DFT results

a 5-atom In cluster on Si(111), with one CH3 on each top Si atom, lowest heaped or upright form | r²SCAN+rVV10 | shortest In-In distance within the cluster: 2.81 Å | shortest distance to a surface H atom: 2.90 Å | net Bader charge on the cluster: 0.08 e | net Hirshfeld spin moment on the cluster: 0.9 μB | adhesion energy against the free cluster frozen in this shape (positive if bound): 0.66 eV
a 4-atom In cluster on α-cristobalite SiO2(101) with 2.4 OSiMe3 and 2.4 OH per nm², lowest flat-lying form | r²SCAN+rVV10 (remark: the flat form isn't level) | shortest In-In distance within the cluster: 2.88 Å | shortest distance to a surface H atom: 3.08 Å | net Bader charge on the cluster: 0.10 e | net Hirshfeld spin moment on the cluster: 1.8 μB | adhesion energy against the free cluster frozen in this shape (positive if bound): 0.42 eV